DFT results

At the transition-state theory on r2SCAN+rVV10 level, Mo(CO)6 adsorbed on (110)-oriented Mo with a (2×1) superstructure of O in threefold hollows (one O per two surface Mo atoms) (1.12 nm² cell) (remark: not checked against measurements) shows an Arrhenius E$_{des}$ for intact molecular desorption at 250 °C of 0.83 eV, a log10 of the frequency factor for molecular desorption in s⁻¹ at 250 °C of 18.7, a log10 of the molecular desorption rate constant in s⁻¹ at 150 °C of 8.7, a log10 of the molecular desorption rate constant in s⁻¹ at 250 °C of 10.7, a log10 of the molecular desorption rate constant in s⁻¹ at 350 °C of 11.9 and a log10 of the molecular desorption rate constant in s⁻¹ at 450 °C of 12.8.

According to transition-state theory on HSE06-D3(BJ)//r2SCAN+rVV10, tetrakis(dimethylamido)hafnium adsorbed on a full inhibitor layer of (dimethylamino)trimethylsilane (bound by SiMe3(NMe2) + H* → SiC3H9* + C2H7N; 2.5 per nm²), less one molecule per cell, on OH-terminated amorphous HfO$_{2}$ (6.7 OH nm⁻²) (1.19 nm² cell) (remark: not checked against measurements; one patch of a glass that a learned potential made; with estimated vibrations) has an Arrhenius E$_{des}$ for intact molecular desorption at 250 °C of 1.13 eV, a log10 of the molecular desorption rate constant in s⁻¹ at 150 °C of 5.6, a log10 of the molecular desorption rate constant in s⁻¹ at 250 °C of 8.2 and a log10 of the molecular desorption rate constant in s⁻¹ at 350 °C of 9.9.